Simulation summary

RPBE//rev-vdW-DF2 predicts that N(CH3)2(a) → CH3NCH2(a) + H(a) on Si-terminated NbSi2(10-12) predosed to a coverage of 5.9 N atoms/nm² (1.53 nm² of surface per periodic cell) (remark: the surface itself rearranges; the layer rearranges into a lower form than its reference; the layer has a lower arrangement that the search missed; the barrier may be too low, as DFT didn't follow the whole path) has an activation energy of the reverse reaction from the separately adsorbed products of 0.98 eV.
optB88-vdW//rev-vdW-DF2 gives the bond-breaking step N2H4* → NH2NH* + H* on fluorine-precovered molybdenum (321), 10.8 F nm⁻² (1.11 nm² of surface per periodic cell) (remark: the same calculation in rev-vdW-DF2 missed its lab check on clean surfaces' barriers) an activation energy of the reverse reaction from the separately adsorbed products of 1.17 eV and a ΔΔE_TS (covered − clean, each vs. gas phase) of 0.71 eV.
RPBE//rev-vdW-DF2 gives the reaction SiH2Cl2* → SiHCl2* + H* on Si-terminated CoSi2(111) precovered with 3.6 CO per nm² (1.12 nm² cell) an activation energy of the reverse reaction from the separately adsorbed products of 1.10 eV and a saddle-point energy with respect to the gaseous reactant of 1.21 eV.
RPBE//rev-vdW-DF2 predicts that the formation of CH3* and OH* from CH3OH* on rhodium (211) precovered with CH2CHCH2 at an areal density of 2.8 × 10¹⁴ cm⁻² (1.07 nm² of surface per periodic cell) has an activation energy of the reverse reaction from the separately adsorbed products of 1.88 eV, a saddle-point energy with respect to the gaseous reactant of 2.16 eV and a ΔΔE_TS (covered − clean, each vs. gas phase) of 0.77 eV.